First-principles data

r2SCAN+U run on Ni3Li4F12 in P-1 finished: cell volume per atom = 9.7 Å^3/atom
r2SCAN run on IrLa2Si in Cmc2_1 finished: cell volume per atom = 24.8 Å^3/atom
r2SCAN run on Re3Al in Fm-3m finished: cell volume per atom = 14.4 Å^3/atom
r2SCAN run on A15 Mo3Ge finished: cell volume per atom = 15.0 Å^3/atom